Task: estimate the DFT (r2SCAN) result for an O atom (of a hydroxyl; neighbours Ga at 1.84 Å (which has 5 O), Zn at 1.95 Å (4 O); H at 0.962 Å; 0.96 Å from the defect) at interstitial H (charge -1; as a hydroxyl; nearest metals Ga at 2.4 Å, Zn at 2.5 Å, Ga at 2.7 Å, In at 2.9 Å and Zn at 3.0 Å) in underdense amorphous InGaZnO4 of density 5.53 g/cm³ (remark: not checked against measurements; a learned potential made the glass; metals trap two of the electrons, and in HSE06 such forms are almost never as stable as charge +1; includes a lasting rearrangement of the glass; without the cell's charged background, about 0.2 eV higher per unit of positive charge; with the core hole its sign may differ).
Answer: O 1s binding energy shift in the initial-state approximation, relative to the O mean in the pristine film 0.58 eV and initial-state oxygen 1s core-electron binding energy minus that of the same atom without the defect 0.77 eV